First-principles data

According to DFT-HSE06, H_i-As_Si in α-quartz silicon dioxide (net magnetization 0 μB (q = 0), 1 μB (q = -1)) (remark: it has rearranged away from the named sites; one charge is never the lowest (negative U); one vibration describes it poorly; such values missed their lab check) has a Huang–Rhys factor for lattice relaxation after the charge-state change -1 → 0, evaluated in charge state 0 of 92, an effective vibrational quantum ħΩ at charge 0 along the generalized coordinate Q between charge states 0 and -1 of 27 meV, an effective vibrational quantum ħΩ at charge -1 along the generalized coordinate Q between charge states 0 and -1 of 27 meV and an emission FWHM at 0 K for hole capture in charge state -1 of 0.58 eV.
According to DFT-HSE06, W_Hf in monoclinic hafnia (spin magnetic moments of 2 and 1 μB in charge states -2 and -3, respectively, metastable in charge state -2) (remark: one charge is never the lowest (negative U); the same atoms are lower as another defect; one vibration describes it poorly; such values missed their lab check) has a Huang–Rhys factor for lattice relaxation after the charge-state change -3 → -2, evaluated in charge state -2 of 45, an effective vibrational quantum ħΩ at charge -2 along the generalized coordinate Q between charge states -2 and -3 of 24 meV and an effective vibrational quantum ħΩ at charge -3 along the generalized coordinate Q between charge states -2 and -3 of 30 meV.